Computed values

| compound | method | lowest optical phonon at the zone centre (negative if imaginary) [cm⁻¹] | mean electronic relative permittivity | long-wavelength refractive index (mean over directions) | birefringence (extraordinary less ordinary index) |
|---|---|---|---|---|---|
| tetragonal SiS₂ | DFT-PBE | 111.5 | 5.072 | 2.252 | 0.035 |